At the r²SCAN level, Ni5S7O in No. 8 shows a formation energy of -0.40 eV/atom.

At the r²SCAN+rVV10 level, a neutral vacancy on the S sublattice (V_S) (site 1 of 4) in pseudo-hollandite TlCr5S8 (28-atom supercell) (remark: not the ground state) shows a total spin magnetic moment of the cell of 32 Bohr magnetons and a largest atomic spin magnetic moment of 3.211 Bohr magnetons.

At the r²SCAN level, the (100) surface of Ru-Rh compound RuRh3 in No. 139 (film 5.7 angstroms in thickness) (remark: doubtful) shows an average DOS within approximately ±0.2 eV of the Fermi level of 1.444 states/eV per atom.

At the DFT-LDA level, the (001) surface of VCoAs (vanadium cobalt arsenide) in No. 62 (film 3.4 angstroms in thickness) shows an average DOS within approximately ±0.2 eV of the Fermi level of 1.311 states/eV per atom and a largest atomic spin magnetic moment of 0.001 Bohr magnetons.